Computed values

Within transition-state theory on HSE06-D3(BJ)//r2SCAN+rVV10, the reaction O-H* + GaMe3 → O-GaMe2* + CH4 (first ligand exchange) on hydroxylated monoclinic HfO2(-111), with 2.3 terminal OH, 2.3 bridging OH and 2.3 H2O per nm² (1.31 nm² cell) (remark: r2SCAN+rVV10 missed its lab check on barriers) is found to have a log10 of the rate of crossing the barrier in s⁻¹ (from the gas at 1 Torr, per free site, 200 °C) of 4.3, a log10 of the rate of crossing the barrier in s⁻¹ (from the gas at 1 Torr, per free site, 300 °C) of 3.5 and a log10 of the rate of crossing the barrier in s⁻¹ (from the gas at 1 Torr, per free site, 400 °C) of 3.0.
The Ga-Zr pair (Ga_Si–Zr_Si) in alpha-quartz silica (space group P3221, #154) (spin-polarized, total moment 2 μB at charge state +1 and 1 μB at charge state 0, not the lowest-energy structure but a metastable one at charge state 0) was studied in HISS (remark: it has rearranged away from the named sites; the same atoms are lower as another defect; from an extrapolated curve; such values missed their lab check), where its relaxation energy (charge +1, from the geometry of charge 0) equals 3.02 eV.
The band of the antisymmetric deformation of SiH3 bonded to Si (2 modes per cell) at the reacting site after the step SiH3Cl(g) → SiH3* + Cl* (at two bonded surface atoms (bare Si and bare Si)) on (110)-oriented silicon with hydrogen surface termination outside the reaction site (1.3 nm² surface cell) was studied in r2SCAN+rVV10 (remark: not checked against measurements; the product may have lower forms), where its infrared intensity (per cell, field normal to the surface) equals 2.4 km/mol.
The vacancy-H pair (V_Al–H_i) in theta-alumina (space group C2/m, #12) (charge -2, Cs symmetry, local vibrational mode: the only one, mainly a stretch of O-H) was studied in HSE06 at r2SCAN's lattice, where its harmonic wavenumber (100-site cell, one k-point) equals 3821 cm-1.